Computed values

Compound; Symmetry; Case; Theory; Remark; Result
Au3CuIn intermetallic; Pmmn; (100) surface plane, t_film = 8.3 Å; r2SCAN meta-GGA; doubtful; density of states within about 0.2 eV of the Fermi energy 0.323 states/eV per atom
Nb8Ni intermetallic; I4/mmm; (100) surface plane, t_film = 9.6 Å; r²SCAN+rVV10; -; density of states within about 0.2 eV of the Fermi energy 1.121 states/eV per atom
TaW6 intermetallic; -; (10-10)-cut slab, ~10 Å thick ({541} of the parent cubic lattice), outermost W replaced by Nb; HSE06 hybrid DFT; -; density of states within about 0.2 eV of the Fermi energy 0.546 states/eV per atom
titanium rhodium sulfide (Ti2RhS4); C2/m; (110) surface plane, t_film = 9.7 Å; r²SCAN-L; -; density of states within about 0.2 eV of the Fermi energy 0.486 states/eV per atom
yttrium scandium hafnium nitride (YSc2Hf3N6); C2/m; (010) surface plane, t_film = 14.4 Å; r²SCAN+D3(BJ)+SOC; -; density of states within about 0.2 eV of the Fermi energy 0.325 states/eV per atom
molybdenum rhenium sulfide (MoReS4); Pc; freestanding sheet, 2-layer stack; optB88-vdW; -; density of states within about 0.2 eV of the Fermi energy 0.607 states/eV per atom
RuFeIr3; C2/m; -; HSE06 hybrid DFT; -; "density of states within about 0.2 eV of the Fermi energy 0.605 states/eV per atom; spin polarization P close to the Fermi level -2.43 %; largest on-site spin moment 3.437 Bohr magnetons"
BaCaPt; P4/nmm; -; HSE03; doubtful; density of states within about 0.2 eV of the Fermi energy 0.468 states/eV per atom